First-principles data

| Formula | System | Functional | Remark | ⁵³Cr principal hyperfine coupling constant (smallest in magnitude) [MHz] | Intermediate-magnitude principal HFCC A_ii(⁵³Cr) [MHz] | Largest-magnitude principal value of the ⁵³Cr hyperfine tensor [MHz] | Core spin-polarisation contribution to the ⁵³Cr Fermi contact term [MHz] |
|---|---|---|---|---|---|---|---|
| cassiterite (SnO2) | Cr-on-Sn substitution, charge +2, spin 1, about C2v symmetry, nucleus: Cr with 6 O at 1.67 to 2.26 Å, part of the defect and with the most spin | DFT-HSE06 | transition-metal guests' couplings missed their lab check; the orbital term is left out, and may be large | -2.48 | 3.18 | 40.9 | 34.3 |